Simulation summary

DFT-r2SCAN predicts that an N vacancy plus F close to the interface between Si3N4 and a polar face of GaN (5.1 Å into the amorphous Si3N4 from interface 1, the Ga face, (0001), of GaN against Si3N4) (remark: one site in one model; includes a wider rearrangement of the stack; not checked against measurements) has a binding energy (positive if bound) relative to a free F atom (charge +1 before and after) of 2.17 eV, a binding energy (positive if bound) relative to a free F atom (charge 0 before and after) of 2.19 eV, a binding energy (positive if bound) relative to a free F atom (Fermi level at mid-gap of GaN) of 4.14 eV and a binding energy (positive if bound) relative to a free F atom (Fermi level at the CBM of GaN) of 2.48 eV. HISS predicts that V_O + F near the interface of a-HfO2 on a-SiO2 (5.5 Å into the amorphous HfO2 from interface 1) (remark: one site in one model; not checked against measurements) has a binding energy (positive if bound) relative to a free F atom (charge +1 before and after) of 7.02 eV and a binding energy (positive if bound) relative to a free F atom (Fermi level at the CBM of amorphous HfO2) of 5.63 eV.